DFT-HSE06 run on tetragonal Mg2TaPt3 [P4/mmm, #123], Cd atom occupying a Mg lattice site, 1 in every 8 substituted finished: density of electronic states g(E) within roughly 0.4 eV on either side of the Fermi level = 0.343 states/eV per atom
HSE03 run on rhombohedral sodium manganese trichloride (NaMnCl3) [R-3, #148], (0001)-oriented surface, thickness t = 12.3 Å finished: computed band gap = 4.9 eV
MACE-MPA-0 (machine-learned potential) run on orthorhombic Mn2SnPb3 [Fmm2, #42] finished: V/N = 24 Å³ per atom
DFT-PBEsol run on triclinic ordered Al0.75Ga0.25P0.5As0.5 [P-1, #2] finished: ΔEf = -0.2 eV per atom
DFT-PBEsol run on monoclinic LaInZnTe2Se [Pm, #6] finished: average electron effective mass = 0.25 m_e
MS-PBEl run on MgAuAg3 [Cmcm], (010) surface, 10.4 Å film finished: electron work function = 4.1 eV
DFT-PBEsol run on rhombohedral Sr2NiCu [R3m, #160] finished: density of electronic states g(E) within roughly 0.2 eV on either side of the Fermi level = 0.753 states/eV per atom, average Fermi velocity = 3.720 10⁵ m/s, Voigt–Reuss–Hill shear modulus = 11.55 GPa, VRH Young's modulus = 30.26 GPa, elastic tensor component C11 = 65.15 GPa, elastic tensor component C12 = 25.45 GPa
N12 run on tetragonal MnFe2PtNi2(1 1 0) surface [P4mm, #99], thickness t = 3.7 Å (remark: not the ground state) finished: density of electronic states g(E) within roughly 0.2 eV on either side of the Fermi level = 1.019 states/eV per atom, maximum site-projected spin moment = 3.732 μB
DFT-HSE06 run on cubic AgCu2 [Fd-3m, #227], neutral Ag antisite on the Cu site, 48-site supercell finished: density of electronic states g(E) within roughly 0.4 eV on either side of the Fermi level = 0.230 states/eV per atom
rVV10 run on monoclinic WReS3Se [Cm, #8], 2D sheet, 1-layer (remark: doubtful) finished: electron work function = 4.2 eV
r2SCAN+SOC run on tetragonal La2Pt4InSi3 [P-4m2, #115] finished: density of electronic states g(E) within roughly 0.4 eV on either side of the Fermi level = 0.493 states/eV per atom
SevenNet-l3i5 (machine-learned potential) run on trigonal MgAs2O6 [P-31m, #162] finished: Voigt–Reuss–Hill shear modulus = 70.87 GPa, VRH Young's modulus = 180.4 GPa, elastic tensor component C11 = 309.0 GPa, elastic tensor component C12 = 126.7 GPa, elastic tensor component C13 = 54.00 GPa, elastic tensor component C33 = 177.7 GPa